{"formula": "SiGeCl4", "sg": "Pmn21", "xc": "r2SCAN+D3(BJ)", "lowest ω_opt(Γ) (< 0 if imaginary) [1/cm]": 14.35}
{"formula": "SrLi2GeS2Se2", "sg": "C2", "case": "under biaxial strain of +1% in the (001) plane", "xc": "PET-OMat-S+D3(BJ) (machine-learned potential)", "strain energy per atom [meV atom⁻¹]": 1.116, "half-trace of the in-plane stress tensor (compression negative) [GPa]": 0.804}
{"formula": "LiAgPb2Cl6", "sg": "R3", "xc": "PBEsol", "elastic constant C33 [GPa]": 27.48, "elastic constant C44 [GPa]": 7.48, "ν_VRH": 0.390, "speed of sound (longitudinal, polycrystalline) [km/s]": 2.673, "speed of sound (shear waves, polycrystal) [km/s]": 1.136, "θD^el [K]": 129.7}
{"formula": "Ti3CoIr2Al6", "sg": "Cmmm", "xc": "LDA", "remark": "doubtful: it includes the strain energy of another functional's geometry", "heat of formation [eV atom⁻¹]": -0.62}
{"formula": "Lu8Si5C", "sg": "I-4", "case": "on the lattice of Sc8Si5C", "xc": "MS-PBEl", "calculated band-gap energy [eV]": 0.00}
{"formula": "La2AsO2", "sg": "I4/mmm", "xc": "WC", "density of states within about 0.2 eV of the Fermi energy [states/eV per atom]": 0.215}
{"formula": "Co3IrSb4TeSe3", "sg": "R3", "xc": "vdW-DF", "electron effective mass [m0]": 0.48}
{"formula": "Ba2HfS2Se2", "sg": "I4/mmm", "case": "under biaxial strain of +1.2% in the (001) plane", "xc": "PBEsol", "lowest ω_opt(Γ) (< 0 if imaginary) [1/cm]": 52.80}
{"formula": "Ba2Li", "sg": "I4/mcm", "xc": "r2SCAN", "remark": "without LO-TO splitting", "highest-frequency Γ mode without LO–TO splitting [1/cm]": 209}
{"formula": "SrRh2Zn", "sg": "R-3m", "xc": "vdW-DF-cx", "mean atomic volume [Å³ per atom]": 21.5}
{"formula": "SnGeHfO6", "sg": "P312", "xc": "r2SCAN", "mean atomic volume [Å³ per atom]": 11.2}
{"formula": "Y2ZrC3", "sg": "I4/mmm", "xc": "PBEsol", "elastic constant C33 [GPa]": 301.2, "elastic constant C44 [GPa]": 81.94, "ν_VRH": 0.258, "speed of sound (longitudinal, polycrystalline) [km/s]": 6.938, "speed of sound (shear waves, polycrystal) [km/s]": 3.962, "θD^el [K]": 535.1}